Computed values

At the PBEsol level, B2 CdAu (space group #221) shows a crystallographic density D_x of 14.01 g/cc, a mean nearest-neighbour (NN) spacing of 2.877 Å, a unit cell dimension a of 3.322 Å and an average distance from the Cd site to its 8 nearest neighbors of 2.877 Å. Experiment gives CdAu (Pm-3m) a = 3.323 Å (high-temperature, CuZn structure). Experiment gives CdAu (trigonal, P31m) a density of 14.02 g/cm³ (298 K, X-ray density, X-ray diffraction).

At the PBE+U level, BaCaCr2O6 (space group P4/mmm) (-3% biaxial strain in the (001) plane) (remark: not the ground state; doubtful) shows a magnetic moment per atom of 0.41 μB per atom.

At the LDA level, PtNiAl3 (space group P3m1) shows a density of states within about 0.2 eV of the Fermi energy of 0.214 states/eV per atom.

According to WC, the copper bismuth telluride CuBiTe2 (space group #160) (at 4 gigapascals) has a calculated E_g of 0.00 eV.

At the LDA level, PbSnBi2 intermetallic (space group #156) (biaxially strained by +1.5% in the (0001) plane) shows a density of states within about 0.2 eV of the Fermi energy of 0.295 states/eV per atom.

At the PBE level, an atomically thin sheet of palladium tantalum niobium sulfide PdTaNbS6 shows a density of states within about 0.2 eV of the Fermi energy of 0.164 states/eV per atom.

According to PBEsol, LaBiAl2O6 (space group P4/nbm) has an atomic volume of 10.7 Å3/atom.

According to HSE06@PBE, SiGe (space group R-3m) has a calculated smallest direct gap of 1.408 eV.

According to revPBE, HfZrO4 (HZO) (space group #7) has a calculated smallest direct gap of 4.241 eV.

According to PBEsol, the nickel indium tin oxide NiIn2SnO6 (space group #187) has an atomic volume of 12.3 Å3/atom.

At the LDA level, the gallium bismuth telluride Ga2Bi2Te3 (space group #166) shows a formation energy of -0.14 eV atom⁻¹.

At the r2SCAN level, Cu3TeS3Cl (space group R3m) (+3% biaxial strain in the (0001) plane, other dimensions held) (remark: doubtful) shows a hole conductivity effective mass (directional harmonic mean) of 0.666 m0.

According to PBE, the barium titanium tin oxide Ba2TiSnO6 (space group #25) has a unit cell dimension a of 4.104 Å, a b-axis lattice constant of 8.146 Å, a c-axis lattice parameter of 4.187 Å, a crystallographic density D_x of 6.373 g/cc and a mean nearest-neighbour (NN) spacing of 2.148 Å.

At the LDA level, the bismuth aluminum oxide BiAlO3 (space group #160) (biaxially strained by +1.2% in the (0001) plane) shows an E_strain of 4.049 meV/atom and a mean in-plane stress (negative in compression) of 4.939 GPa.

At the RPBE level, rock-salt ZnTe (space group Fm-3m) (remark: doubtful: it includes the strain energy of another functional's geometry) shows a formation energy of -0.14 eV atom⁻¹. In experiments on ZnTe (F-43m), the formation enthalpy is -28.1 kcal/mol, or -0.609 eV/atom (298 K).

At the r2SCAN+D3(BJ)-ATM level, the hafnium titanium oxide HfTi3O8 (space group #21) (remark: doubtful) shows a hole conductivity effective mass (directional harmonic mean) of 2.394 m0.

According to PET-MAD-S 1.6 (machine-learned potential), the tantalum niobium phosphide TaNb2P3 (space group #8) has a polycrystalline shear modulus in the Voigt-Reuss-Hill approximation of 113.9 GPa, a VRH-averaged elastic modulus E of 280.2 GPa, a Voigt-Reuss-Hill Poisson ratio ν_VRH of 0.230, an isotropic aggregate V_P of 6.370 km s⁻¹, a speed of sound (shear waves, polycrystal) of 3.773 km s⁻¹ and a Debye temperature (elastic) of 494.8 K.

At the rev-vdW-DF2 level, AlGa3P2Sb2 (space group #8) shows an atomic volume of 23.6 Å3/atom.

At the PBEsol level, the cesium lead tin chloride Cs2PbSnCl6 (space group #123) (shear strain of +5.4% between the [110] and [001] directions) shows a mean nearest-neighbour (NN) spacing of 2.987 Å, a minimum distance from Cs to its nearest neighbors of 3.838 Å and a first-shell Cs bond distance (max.) of 4.052 Å.

According to PBE, the magnesium zinc oxide Mg3Zn4O7 (space group #160) (ordered R3m structure with 43% unlike-atom pairs) has a ΔE relative to the R3m ordered structure (29% unlike pairs) of -3.414 meV/atom.

At the LDA level, TiMo3Ru4 intermetallic (space group #65) shows an atomic volume of 14.1 Å3/atom.

According to optB88-vdW, the zinc hafnium oxide ZnHfO3 (space group #161) (shear strain of +4.5% between the [11-20] and [0001] directions) has a calculated smallest direct gap of 3.796 eV.

According to SCAN, the indium gallium aluminum nitride InGaAlN3 (space group #156) (biaxially strained by +1.5% in the (11-20) plane) has a calculated smallest direct gap of 2.125 eV.

According to PET-MAD-S 1.6 (machine-learned potential), the zinc carbide Zn2C (space group #58) (remark: without LO-TO splitting) has a highest-frequency Γ mode without LO–TO splitting of 598 cm-1.